Simulation summary

r2SCAN+rVV10 run on GdH₂NO₅ (space group P2₁) finished: quadrupole coupling size (N) = 0.404 MHz, highest NQR line (N) = 0.392 MHz
r2SCAN+rVV10 run on Rb2ZrBr4F2 (space group C2/m) finished: quadrupole coupling size (Zr) = 78.8 MHz, highest NQR line (Zr) = 23.7 MHz, field gradient Vzz (F) = 1.07 ×10²¹ V/m², field gradient's asymmetry (F) = 0.71
r2SCAN+rVV10 run on BiK₄Na₂Sb (space group P6̄m2) finished: quadrupole coupling size (Sb) = 0.153 MHz, highest NQR line (Sb) = 0.046 MHz
r2SCAN+rVV10 run on Cl₆HfInNa (space group P3̄1c) finished: quadrupole coupling size (In) = 2.07 MHz, highest NQR line (In) = 0.345 MHz, field gradient Vzz (Hf) = -1.02 ×10²¹ V/m², field gradient's asymmetry (Hf) = 0.00, quadrupole coupling size (Hf) = 82.8 MHz, highest NQR line (Hf) = 17.7 MHz